Computed values

With DFT (PBEsol), we obtain for the (110) face of CaB6 (calcium boride) (No. 221) (t_film = 8.8 Å) a vacuum work function of 5.11 eV. When CaB6 (Pm-3m) is measured, the work function is 2.86 eV (thermionic emission).
Calculations on WMoGe2Si2 (Amm2) with revPBE yield a theoretical E_gap of 0.00 eV.